## aqueous [V(C6H5O7)(H2O)3], octahedral, triplet, ligand bound by 1 alcohol O and 2 carboxyl O, protonated at carboxyl O; ligand, in any protonation state: citrate
B3LYP-D4/C-PCM with no outer waters results
highest ν$_{harm}$: 3818 cm⁻¹

## aqueous [Ru(C2H3N3)2(OH)(H2O)3]²⁺, octahedral, doublet, ligand bound by 2 ring N, protonated at ring N ×2; ligand, in any protonation state: 1,2,4-triazole
B3LYP-D4/C-PCM with no outer waters results
highest ν$_{harm}$: 3799 cm⁻¹

## [Co(C$_5$H$_7$O$_2$)(H$_2$O)$_4$]2+ cation in aqueous media, octahedral, singlet, ligand bound by 2 carbonyl O; ligand, in any protonation state: acetylacetonate
B3LYP-D4/C-PCM with no outer waters results
highest ν$_{harm}$: 3774 cm⁻¹

## aqueous [Hf(C$_2$H$_3$O$_2$)(OH)$_2$(H$_2$O)$_4$]⁺ ion, distorted dodecahedral, singlet, ligand bound by 2 carboxyl O; ligand, in any protonation state: acetate
B3LYP-D4/C-PCM with no outer waters results
highest ν$_{harm}$: 3831 cm⁻¹

## aqueous [Fe(C2H7NO)2(H2O)2]²⁺, octahedral, quintet, ligand bound by 2 alcohol OH and 2 amine N, protonated at coordinated alcohol O ×2; ligand, in any protonation state: ethanolamine
B3LYP-D4/C-PCM with no outer waters results
highest ν$_{harm}$: 3835 cm⁻¹

## aqueous [Bi(CH3N5)(OH)2(H2O)3]⁺, distorted octahedral, singlet, ligand bound by 1 ring N, protonated at ring N; ligand, in any protonation state: 5-aminotetrazolate
B3LYP-D4/C-PCM with no outer waters results
highest ν$_{harm}$: 3840 cm⁻¹

## aqueous [Cu(C6H5O)(H2O)], linear, singlet, ligand bound by 1 phenolic O; ligand, in any protonation state: phenolate
B3LYP-D4/C-PCM with no outer waters results
highest ν$_{harm}$: 3798 cm⁻¹

## aqueous [Ru(C2H3O2)(OH)(H2O)4], octahedral, singlet, ligand bound by 1 carboxyl O; ligand, in any protonation state: acetate
B3LYP-D4/C-PCM with no outer waters results
highest ν$_{harm}$: 3807 cm⁻¹

## aqueous [Ce(C6H12NO4)(H2O)4]²⁺, distorted dodecahedral, doublet, ligand bound by 2 alcohol OH, 1 amine N and 1 carboxyl O, protonated at coordinated alcohol O ×2; ligand, in any protonation state: bicinate
B3LYP-D4/C-PCM with no outer waters results
highest ν$_{harm}$: 3838 cm⁻¹

## [CuF(H$_2$O)$_5$]2+ cation in aqueous media, spin-1 octahedral complex
B3LYP-D4/C-PCM with no outer waters results
highest ν$_{harm}$: 3772 cm⁻¹

## [GeCl$_3$]- (solvent: water), trig. pyramidal, 2S + 1 = 1
B3LYP-D4/C-PCM with no outer waters results
highest ν$_{harm}$: 289 cm⁻¹

## [Ag(CH$_2$N$_5$)$_2$]- (solvent: water), linear, singlet, ligand bound by 2 ring N; ligand, in any protonation state: 5-aminotetrazolate
B3LYP-D4/C-PCM with no outer waters results
highest ν$_{harm}$: 3650 cm⁻¹

## aqueous [Hf(C$_4$H$_5$NO$_4$)(OH)$_2$(H$_2$O)$_3$] complex, dodecahedral, singlet, ligand bound by 1 amine N and 2 carboxyl O; ligand, in any protonation state: iminodiacetate
B3LYP-D4/C-PCM with no outer waters results
highest ν$_{harm}$: 3835 cm⁻¹

## [Fe(NH$_2$OH)$_2$(H$_2$O)$_4$]2+ cation in aqueous media, octahedral, quintet, ligand bound by 1 O on N and 1 amine N, protonated at O on N and amine N; ligand, in any protonation state: hydroxylamine
B3LYP-D4/C-PCM with no outer waters results
highest ν$_{harm}$: 3833 cm⁻¹

## Pb(C$_6$H$_4$O$_7$)(H$_2$O)²⁻ ion in water solution, distorted seesaw, singlet, ligand bound by 1 alcohol O and 2 carboxyl O; ligand, in any protonation state: citrate
B3LYP-D4/C-PCM with no outer waters results
highest ν$_{harm}$: 3815 cm⁻¹

## Sn(C$_6$H$_4$O$_7$)(H$_2$O)²⁻ ion in water solution, distorted seesaw, singlet, ligand bound by 1 alcohol O and 2 carboxyl O; ligand, in any protonation state: citrate
B3LYP-D4/C-PCM with no outer waters results
highest ν$_{harm}$: 3812 cm⁻¹